Compound, System, Theory, Remark, Result
"ZrO2(001) (monoclinic, clean surface)", "ordered monolayer of the sulfonic acid C10H5F17O3S (R-SO3H → RSO3* + H*, R = 1H,1H,2H,2H-perfluorodecyl, H* on a surface anion), areal density 3.73 nm⁻², 1-molecule supercell", rev-vdW-DF2, this kind of calculation missed its lab check; such changes were mostly too negative; the surface may rebuild to a lower form, "change in work function on coating (the step in the vacuum level, with no band bending) 0.77 eV"
bare Ti(0001), "ordered monolayer of the amine C18H39N (R-NH2 → RNH2*, R = octadecyl), 3.85 molecules per nm², 2 per cell", r2SCAN+rVV10 on rev-vdW-DF2 geometries, "this kind of calculation missed its lab check; r2SCAN+rVV10's magnetism here may be an artefact; such changes were mostly too negative; without spin, though the layer may be magnetic", change in work function on coating -2.61 eV
pristine (111) facet of Ir, "ordered monolayer of the carboxylic acid C12H22O2 (R-COOH → RCOO* + ½ H2, R = undec-10-enyl), areal density 5.24 nm⁻², 1-molecule supercell", BEEF-vdW on rev-vdW-DF2 geometries, this kind of calculation missed its lab check; such changes were mostly too negative, change in work function on coating -1.70 eV
pristine (111) facet of Pt, "ordered monolayer of C6H6O (R-OH → RO* + ½ H2, R = phenyl), areal density 5 nm⁻², 2-molecule supercell", BEEF-vdW on rev-vdW-DF2 geometries, this kind of calculation missed its lab check; such changes were mostly too negative, change in work function on coating -1.52 eV
"hydroxylated wurtzite ZnO(0001), with 5.6 bridging OH per nm²", "ordered monolayer of the silanetriol C6H8O3Si (O-H* + R-Si(OH)3 → O-Si(OH)2R* + H2O, R = phenyl), 3.7 molecules per nm², 2 per cell", r2SCAN+rVV10 on rev-vdW-DF2 geometries, "this kind of calculation missed its lab check; the polar slab has an unscreened field; such changes were mostly too negative; the silanes aren't cross-linked; protons moved, so the layer isn't quite the equation's product; includes a rearrangement of the surface", "change in work function on coating (the step in the vacuum level, with no band bending) 1.46 eV"
clean MgO(100), "ordered monolayer of the sulfonic acid C10H5F17O3S (R-SO3H → RSO3* + H*, R = 1H,1H,2H,2H-perfluorodecyl, H* on a surface anion), areal density 3.25 nm⁻², 2-molecule supercell", optB88-vdW on rev-vdW-DF2 geometries, this kind of calculation missed its lab check; such changes were mostly too negative, "change in work function on coating (the step in the vacuum level, with no band bending) 1.65 eV"
bare Au(111), "ordered monolayer of the carboxylic acid C12H24O3 (R-COOH → RCOO* + ½ H2, R = 11-hydroxyundecyl), 5.49 molecules per nm², 2 per cell", optB88-vdW on rev-vdW-DF2 geometries, this kind of calculation missed its lab check; such changes were mostly too negative; noisy by about 0.05 eV; without the herringbone reconstruction, change in work function on coating -1.05 eV
unpassivated (0001) face of hexagonal La2O3, "ordered monolayer of the carboxylic acid C13H26O2 (R-COOH → RCOO* + H*, R = dodecyl, H* on a surface anion), areal density 3.74 nm⁻², 2-molecule supercell", optB88-vdW on rev-vdW-DF2 geometries, this kind of calculation missed its lab check; such changes were mostly too negative; includes a rearrangement of the surface, "change in work function on coating (the step in the vacuum level, with no band bending) -0.97 eV"
"bare CoSi2(111), ending in a Si-Co-Si trilayer", "ordered monolayer of the amine C10H6F17N (R-NH2 → RNH2*, R = 1H,1H,2H,2H-perfluorodecyl), 2.34 molecules per nm², 2 per cell", optB88-vdW on rev-vdW-DF2 geometries, this kind of calculation missed its lab check; such changes were mostly too negative; noisy by about 0.05 eV, change in work function on coating -1.49 eV
"bare tetragonal SrTiO3(001), TiO2-ended", "ordered monolayer of the sulfonic acid C4H10O3S (R-SO3H → RSO3* + H*, R = butyl, H* on a surface anion), areal density 3.3 nm⁻², 1-molecule supercell", BEEF-vdW on rev-vdW-DF2 geometries, this kind of calculation missed its lab check; such changes were mostly too negative, "change in work function on coating (the step in the vacuum level, with no band bending) 0.64 eV"
clean rutile TiO2 (110) surface, "ordered monolayer of the carboxylic acid C13H23F3O2 (R-COOH → RCOO* + H*, R = 12,12,12-trifluorododecyl, H* on a surface anion), areal density 2.61 nm⁻², 1-molecule supercell", rev-vdW-DF2, this kind of calculation missed its lab check; sensitive to the slab's thickness; such changes were mostly too negative, "change in work function on coating (the step in the vacuum level, with no band bending) -0.35 eV"
pristine (110) facet of Cu, "ordered monolayer of the phosphonic acid C12H27O3P (R-PO(OH)2 → RPO3H* + ½ H2, R = dodecyl), areal density 3.72 nm⁻², 1-molecule supercell", r2SCAN+rVV10 on rev-vdW-DF2 geometries, this kind of calculation missed its lab check; such changes were mostly too negative; a thicker slab binds a little more weakly, change in work function on coating -0.65 eV